compound  case  theory  computed band gap [eV]
Sc3SiN  (100) film, about 9 Å thick (on the ordered crystal's own axes), with In for the outermost Sc  MS0  0.00